Simulation summary

[DFT-r2SCAN] Cd₄ZnHgTe₆ (P1): mean electron mass = 0.07 m_e
[r2SCAN+SOC] full-Heusler MgPd₂Sb: volume = 17.1 Å³/atom
[DFT-r2SCAN] (010)-oriented LaCoAl surface (P2₁/c), 8.8 Å film: density of states within about 0.2 eV of the Fermi level = 0.653 states/eV per atom
[DFT-PBEsol] UPd2Ge2 (I4/mmm), (100) surface, 8.2 Å film (remark: not the ground state): mean distance to the nearest neighbour = 2.560 Å, distance between the film's outermost nuclei = 6.551 Å, shortest distance between two atoms = 2.433 Å
[DFT-r2SCAN] Al₃P₂As (P4̄m2), neutral Al vacancy (site 4 of 4), 48-atom cell: calculated gap between filled and empty levels = 0.000 eV
[optB86b-vdW] PuSb (Fm-3m), (001) surface, 15.3 Å film: work function = 4.19 eV
[DFT-PBEsol] HfSn3S8 (Pm), neutral Sn vacancy (site 1 of 3), 24-atom cell (remark: doubtful): net spin moment of the cell = 0.210 μB, largest spin moment on one atom = 0.055 μB
[DFT-PBEsol] Cs₂NaMnH₆ (P3̄m1), neutral H vacancy, 30-atom cell, from the pure elements: defect formation energy = 0.90 eV
[TASK] (0001)-oriented AmCl₃ surface (P6₃/m), 8.2 Å film: electron affinity = 6.31 eV
[DFT-r2SCAN] Ti₂RuSi₂, (100)-oriented slab, about 9 Å thick (on the ordered crystal's own axes), with Hf for the outermost Ti: calculated band gap = 0.00 eV
[DFT-HSE06] (100)-oriented NiAg₂Zn₅ surface (I4/mmm), 8.0 Å film: work function = 4.07 eV
[PET-MAD-S 1.6 (machine-learned potential)] Ti₂Mo₃S₁₀ (Cm), two-dimensional crystal, 1 layer (remark: doubtful: it includes the strain energy of another functional's geometry): energy of formation = -1.13 eV/atom
[PBEsol+U] BaSrZrTiO₆ (F4̄3m): bulk modulus = 166 GPa
[MACE-MPA-0 (machine-learned potential)] Ni₂AuGa (P4/mmm), neutral Au vacancy, 32-atom cell, from the pure elements: defect formation energy = 1.12 eV
[mBEEF] rutile VO₂ (P4₂/mnm), substitutional Se impurity at the O site, 1 in 16 (remark: doubtful: it includes the strain energy of another functional's geometry): substitution energy = 5.00 eV
[MACE-MPA-0 (machine-learned potential)] Ac4Cu4O4Se3S (I4mm): volume = 19.6 Å³/atom
[DFT-r2SCAN] Ta₇Nb (I4/mmm): calculated band gap = 0.00 eV
[DFT-r2SCAN] (100)-oriented Ca₃Ag₂F₈ surface (P2/m), 13.3 Å film: surface energy = 0.34 J/m2
[DFT (LDA)] In₅AlSb₆ (P4̄m2), substitutional Bi impurity at the Sb site (site 2 of 3), 1 in 24 (remark: doubtful: it includes the strain energy of another functional's geometry): substitution energy = 0.36 eV
[DFT-r2SCAN] GaAl₂N₂P (P3m1), substitutional Pb impurity at the Al site (site 3 of 4), 1 in 16: density of states within about 0.4 eV of the Fermi level = 0.083 states/eV per atom
[DFT-PBEsol] HfPdCu (I4mm) (remark: without LO-TO splitting): top optical phonon = 197 cm-1
[DFT-r2SCAN] RbKBi2O4 (C2), (100) surface, 9.8 Å film: electron affinity = 2.81 eV
[DFT-r2SCAN] Al₃B₃P₄As₂ (Cm), neutral As vacancy (4-fold site), 48-atom cell: mean outward shift of the defect site's first shell of neighbours = -0.170 Å, largest shift of a host atom = 0.387 Å
[r2SCAN+SOC] (112̄0)-oriented SrPtAs surface (P6̄m2), 4.3 Å film (remark: doubtful: it includes the strain energy of another functional's geometry): surface energy = 0.85 J/m2
[DFT-r2SCAN] Ti₆InBi (Amm2), neutral Ti vacancy (site 3 of 4), 32-atom cell, from the pure elements: defect formation energy = 1.28 eV
[DFT-HSE06] (100)-oriented Fe₅O₈ surface (C2/m), 9.5 Å film (remark: doubtful: the run may have ended in a false, metastable or unconverged electronic or spin state): calculated band gap = 1.22 eV
[HSE06+D3(BJ)] AlGa₃TeS₂Se (Cm) (remark: doubtful: it includes the strain energy of another functional's geometry): energy of mixing from AlGa3Te3Se and AlGa3S3Se in the P3m1 structure = 18.13 meV/atom
[rMS-RPBEl] Hg₂Zn₅Se₂Te₅ (P1), substitutional Al impurity at the Hg site (next to 4 Te), 1 in 4 (remark: doubtful: it includes the strain energy of another functional's geometry): substitution energy = 0.25 eV
[r2SCAN+D3(BJ)] (112̄0)-oriented C40 VSi₂ surface (P6₂22), 5.3 Å film: work function = 4.36 eV; vs expt.: VSi2 (P6222): work function = 3.2 eV (298 K)
[vdW-DF-C09] Ti₄CoAl₃ (Cm), substitutional Ir impurity at the Co site, 1 in 5: density of states within about 0.4 eV of the Fermi level = 0.958 states/eV per atom
[DFT-PBEsol] Ti3Cu2 (I4/mmm): lowest optical phonon at the zone centre (negative if imaginary) = 153.4 cm⁻¹
[DFT-r2SCAN] (101)-oriented La₅Ag₄Cu surface (P4/mmm), 10.8 Å film: surface energy = 0.97 J/m2